Calculated properties

dried amorphous SiO2, with strained, exposed Si and 1.4 free OH per nm², reaction O-H* + InMe3 → O-InMe2* + CH4 (first ligand exchange), 1.45 nm² cell | transition-state theory on r²SCAN+rVV10 (remark: this method missed its lab check on barriers; may bind too strongly, as part of the slab is held; one patch of a glass that a learned potential made) | common logarithm of the rate coefficient in s⁻¹ for reaction from the adsorbed state at T = 100 °C 7.2 | common logarithm of the rate coefficient in s⁻¹ for reaction from the adsorbed state at T = 200 °C 8.2 | common logarithm of the rate coefficient in s⁻¹ for reaction from the adsorbed state at T = 300 °C 8.9 | common logarithm of the rate coefficient in s⁻¹ for reaction from the adsorbed state at T = 400 °C 9.4
amorphous indium zinc oxide with an atomic In:Zn ratio of 2:1, Zn atom (neighbours O at 1.97, 1.99, 2.05, 2.09 and 2.43 Å; nearest metal In at 2.91 Å; 3.1 Å from the defect) at an O vacancy (charge +2; the missing O was bonded to 2 In and 1 Zn; nearest metals Zn at 1.5 Å, In at 2.1 Å, Zn at 2.7 Å, In at 2.9 Å and Zn at 3.1 Å) | r²SCAN ΔSCF (remark: not checked against measurements; a learned potential made the glass; without the cell's charged background, about 0.2 eV higher per unit of positive charge) | core-electron binding energy shift ΔCEBE of Zn 2p from the Zn mean in the defect-free film -0.17 eV